According to HSE06 on r2SCAN geometries, an O atom (bonded to 1 In, 2 Ga and 1 Zn; 2.79 Å from the defect) at an O vacancy (charge +2; the missing O was bonded to 1 In and 2 Ga; nearest metals Ga at 2.3 Å, Ga at 2.4 Å, In at 2.6 Å, Zn at 2.8 Å and Ga at 3.1 Å) in amorphous InGaZnO_x (In/Ga/Zn molar ratio 2/3/1) (remark: such values missed their lab check; a learned potential made the glass; includes a lasting rearrangement of the glass) has a quadrupole coupling C_Q of ¹⁷O of -2.02 MHz.
At the HSE06 on r2SCAN geometries level, an O atom (bonded to 2 In and 2 Zn; 3.38 Å from the defect) at an O vacancy with one H 3.4 Å away (charge -1; as H on metal; the missing O was bonded to 1 In, 1 Ga and 2 Zn; the metals nearest to the vacant site are In at 1.4 Å, In at 2.1 Å, In at 2.1 Å, Zn at 3.0 Å and Ga at 3.4 Å) in amorphous InGaZnO_x (In/Ga/Zn molar ratio 4/2/3) (remark: such values missed their lab check; a learned potential made the glass; metals trap two of the electrons, and in HSE06 such forms are almost never as stable as charge +1) shows a quadrupole coupling C_Q of ¹⁷O of -1.96 MHz.
At the LAK on r2SCAN geometries level, an O atom (bonded to 2 In and 1 Zn; 3.24 Å from the defect) at an O vacancy holding two H (charge 0; as two H on metals; the missing O was bonded to 2 In and 2 Zn; nearest metals Zn at 2.1 Å, In at 2.3 Å, In at 2.5 Å, In at 3.0 Å and Zn at 3.3 Å) in amorphous In-Zn-O with In:Zn = 2:1 (remark: such values missed their lab check; a learned potential made the glass; includes a lasting rearrangement of the glass) shows a quadrupole coupling C_Q of ¹⁷O of 5.38 MHz.
According to HSE06 on r2SCAN geometries, an O atom (bonded to 2 Ga and 1 Zn at 1.83 to 1.97 Å) in amorphous Ga-Zn oxide (Ga:Zn = 2:1) (defect-free, quenched sample 5) (remark: such values missed their lab check; a learned potential made the glass) has a quadrupole coupling C_Q of ¹⁷O of 5.28 MHz.